First-principles data

According to rev-vdW-DF2, the reaction ZrCl2* → ZrCl* + Cl* on Al-terminated D023-ZrAl3(110) has a Zr-Cl distance in the transition state (breaking bond) of 3.36 Å, a magnitude of the transition state's imaginary frequency (rigid slab) of 80 cm-1, a net Bader charge on the adsorbate in the transition state of -0.27 e and a zero-point correction to the forward barrier of -0.01 eV.